Calculations on the tetragonal Li2PdH4(101) surface (#139) (11.0 Å film) with DFT (PBE) yield a distance between the film's outermost nuclei of 9.206 Å and a shortest distance between two atoms of 1.643 Å. Calculations on the orthorhombic La4N2S3(100) surface (#58) (13.6 Å film) with DFT (PBE) (remark: doubtful: the cells may differ in a second way, such as a distortion that only some of them made, so their differences needn't come from the stated change) yield a distance between the film's outermost nuclei of 13.27 Å. Calculations on the (110) surface of delta-TiH2 (Fm-3m) (10.8 Å film) with DFT (PBEsol) yield a distance between the film's outermost nuclei of 9.404 Å and a shortest distance between two atoms of 1.781 Å. Calculations on the monoclinic hafnium oxide(001) surface (10.4 Å film) with DFT (PBEsol) yield a distance between the film's outermost nuclei of 9.927 Å. With r2SCAN meta-GGA, we obtain for the rocksalt ytterbium monosulfide(001) surface (#225) (8.5 Å film) a distance between the film's outermost nuclei of 5.665 Å. With r2SCAN meta-GGA, we obtain for the α-magnesium hydride(001) surface (18.0 Å film) a distance between the film's outermost nuclei of 16.69 Å and a shortest distance between two atoms of 1.825 Å. With DFT (PBE), we obtain for the (100) facet of orthorhombic ZrCoH3 (zirconium cobalt hydride) (#63) (7.1 Å film) a distance between the film's outermost nuclei of 5.794 Å and a shortest distance between two atoms of 1.604 Å. Calculations on the (0001) facet of hexagonal Na (sodium) (#194) (9.3 Å film) with DFT (PBEsol) yield a distance between the film's outermost nuclei of 6.155 Å. Calculations on the monoclinic CaMgH4(100) surface (#11) (17.3 Å film) with DFT (PBE) yield a distance between the film's outermost nuclei of 18.54 Å and a shortest distance between two atoms of 1.789 Å. With DFT (PBEsol), we obtain for the (10-10) facet of trigonal Ca2NH (calcium nitride hydride) (#164) (9.0 Å film) a distance between the film's outermost nuclei of 6.877 Å and a shortest distance between two atoms of 2.264 Å. With DFT (PBE), we obtain for the (001) facet of cubic NiO (nickel oxide) (#225) (6.3 Å film) (remark: not the ground state) a distance between the film's outermost nuclei of 4.230 Å. With DFT (PBEsol), we obtain for the tetragonal Li4RhH4(001) surface (#87) (4.0 Å film) a distance between the film's outermost nuclei of 2.011 Å and a shortest distance between two atoms of 1.700 Å. Calculations on the fluorite-type strontium chloride(111) surface (8.0 Å film) with DFT (PBEsol) yield a distance between the film's outermost nuclei of 6.139 Å. Calculations on the rhombohedral BaPbH6(11-20) surface (#166) (3.6 Å film) with DFT (PBEsol) yield a distance between the film's outermost nuclei of 2.604 Å and a shortest distance between two atoms of 1.926 Å. With DFT (PBEsol), we obtain for the orthorhombic PbCaH4(100) surface (#31) (7.2 Å film) a distance between the film's outermost nuclei of 5.947 Å and a shortest distance between two atoms of 1.949 Å. With DFT (PBEsol), we obtain for the rhombohedral Si2CGe(11-20) surface (#160) (8.4 Å film) a distance between the film's outermost nuclei of 8.273 Å and a shortest distance between two atoms of 1.823 Å. With DFT (PBE), we obtain for the orthorhombic ordered Ge0.5Si0.5O2(110) surface (#20) (10.2 Å film) (remark: doubtful: a label or description may not fit the structure that was computed) a distance between the film's outermost nuclei of 6.933 Å. Calculations on the gamma-aluminum hydride(010) surface (3.7 Å film) with DFT (PBE) yield a distance between the film's outermost nuclei of 2.424 Å and a shortest distance between two atoms of 1.591 Å. Calculations on the trigonal tellurium(0001) surface (7.9 Å film) with DFT (PBEsol) yield a distance between the film's outermost nuclei of 5.592 Å and a shortest distance between two atoms of 2.901 Å. Calculations on the (10-10) facet of hexagonal CuH (copper hydride) (#186) (12.2 Å film) with DFT (PBEsol) yield a distance between the film's outermost nuclei of 10.99 Å and a shortest distance between two atoms of 1.650 Å. Calculations on the trigonal NaLi2H3(10-10) surface (#164) (10.5 Å film) with DFT (PBEsol) yield a distance between the film's outermost nuclei of 9.702 Å and a shortest distance between two atoms of 1.778 Å. With DFT (PBEsol), we obtain for the (100) facet of orthorhombic TiSiO4 (titanium orthosilicate) (#31) (5.6 Å film) (remark: doubtful: a label or description may not fit the structure that was computed) a distance between the film's outermost nuclei of 6.693 Å. Calculations on the NaCl-type sodium hydride(110) surface (11.9 Å film) with r2SCAN meta-GGA yield a distance between the film's outermost nuclei of 10.02 Å and a shortest distance between two atoms of 2.288 Å. With DFT (PBEsol), we obtain for the monoclinic NaAgH2F4(010) surface (#12) (7.0 Å film) a distance between the film's outermost nuclei of 5.380 Å and a shortest distance between two atoms of 1.094 Å.